According to RPBE//rev-vdW-DF2, the fragmentation of surface-bound Al(iPr-amd)(C₂H₅)₂ into Al(C₂H₅)₂ and iPr-amd adsorbates on the (110) face of CoAl (Al/Co-terminated) (iPr-amd: N,N'-diisopropylacetamidinate) (remark: the reactant is unbound in this method, so this means little; the top lies below the separated reactants or products) has an activation barrier from the adsorbed reactant of -0.04 eV. At the RPBE//rev-vdW-DF2 level, the elementary step cyclo-CH(SiH)CHCHCHCH* → (Cp)* + SiH* on the Si termination of MnP-type RhSi(011) (lattice parameters b < a < c) shows an activation barrier from the adsorbed reactant of 0.58 eV. According to rev-vdW-DF2, the reaction Ir(Me-amd)(CO)* → Ir(CO)* + Me-amd* on Ir(111) (Me-amd: N,N'-dimethylacetamidinate) (remark: this method missed its lab check) has an activation barrier from the adsorbed reactant of 0.23 eV. At the r²SCAN+rVV10//rev-vdW-DF2 level, *CH₃CH(CH₃)OH → *CH₃C(CH₃)OH + *H over Ru(0001) (remark: the same calculation in rev-vdW-DF2 missed its lab check) shows an activation barrier from the adsorbed reactant of 0.78 eV and an energy of the transition state relative to the gas-phase reactant of -0.32 eV.